Computed values

| Crystal | Symmetry | Case | Method | Paramagnetic bandgap Eg calculated with DMFT [eV] | Largest long-time local moment (z component, paramagnetic DMFT) [μB] | Largest single-axis instantaneous local moment from dynamical mean-field theory [μB] |
|---|---|---|---|---|---|---|
| Li2FeSe2 | Ibam | double counting: following, kelvin: 600 | PBEsol+DMFT at 600 K, paramagnetic | 1.2 | 3.7 | 3.77 |